Calculated properties

PtAl in P2_13, freestanding [100]-oriented nanowire, 0.95 nm in diameter,, 24 atoms per repeat, as Al12Pt12, 300 K, current along the wire, by projection on atomic spheres / DFT-r2SCAN (remark: very sensitive to the Fermi level) / G_undercoordinated/G_total (ballistic): 79.0 %
Ce-substituted Pca2₁ ZrO2, 9.38% of cation sites, stress-free, one quasi-random Zr29Ce3O64 cell, uniform polarization reversal with the polar and spacer layers swapping roles / HSE06 on r2SCAN+rVV10 geometries / computed Eg (at the transition state): 4.03 eV
Ti-substituted Pca2₁ Hf0.5Zr0.5O2, 6.25% of cation sites, (111) film at +1% biaxial strain, one quasi-random Hf15Zr15Ti2O64 cell, single domain, axis 1 the long one and 3 along the polarization as counted from fluorite / DFT (LDA) (remark: not checked against measurements) / second-order elastic constant C44: 86 GPa / second-order elastic constant C55: 81 GPa / second-order elastic constant C66: 127 GPa
the Ni vacancy on Al/Ni-terminated D513 Ni2Al3(11-20), ideal cut / PBEsol + transition-state theory with r2SCAN vibrations (remark: the same calculation in r2SCAN missed its lab check on pure metals' adatoms; a lower path may exist; this ideal face wouldn't be stable in equilibrium) / log10[Dd (cm²/s)] along [001] at T = 300 °C: -18.5 / log10 of the surface diffusion coefficient for mass transport times layer thickness, δD_s in cm³/s, at 100 °C along [001] for the stoichiometric crystal: -38.1 / log10 of the surface diffusion coefficient for mass transport times layer thickness, δD_s in cm³/s, at 300 °C along [001] for the stoichiometric crystal: -27.9 / log10 of the surface diffusion coefficient for mass transport times layer thickness, δD_s in cm³/s, at 400 °C along [001] for the stoichiometric crystal: -25.1